DFT results

According to r2SCAN meta-GGA, a (01-11)-oriented surface of W-Ga compound W2Ga [P-3m1] has a r2SCAN E_ads(N2, molecular) of -0.95 eV.

At the r2SCAN meta-GGA level, the (100) surface of RhAsPo [P213] shows a r2SCAN E_ads(N2, molecular) of -0.38 eV.

According to r2SCAN meta-GGA, a (111)-oriented surface of terbium dysprosium carbide TbDyC4 [C2/m] has a r2SCAN E_ads(N2, molecular) of -0.33 eV.